Si (P42/ncm) was studied in r2SCANh, where its E_f equals 0.1 eV per atom.
2H-TaTe2 (P63/mmc) was studied in r2SCAN+rVV10, where its E_f equals -0.4 eV per atom.
Co2CsP2 (I4/mmm, #139) was studied in r2SCAN, where its E_f equals -0.6 eV per atom.
AgAlP2S6 (Pbca) was studied in HSE06+D3, where its E_f equals -0.5 eV per atom.